DFT results

Compound & Symmetry & System & Functional & Remark & Result \\
\hline
α-quartz SiO2 & P3221 & Mg on Si's site next to P on Si's site & HSE06 & the host may rearrange around Mg_Si–P_Si(+1) & magnetic moment (q = +1) 0 μB \\
Si & - & Fe-Au pair (Fe_i–Au_Si) & HSE06 & another spin is within 0.1 eV & magnetic moment (q = 0) 3 μB; magnetic moment (q = -1) 4 μB \\
HfSiO4 & I41/amd & Al on Si's site next to Al on Si's site & HSE06 & - & magnetic moment (q = 0) 0 μB; magnetic moment (q = -2) 0 μB \\
ZnO & - & Zn-Ag pair (Zn_i–Ag_Zn) & HSE06 & - & magnetic moment (q = +1) 0 μB \\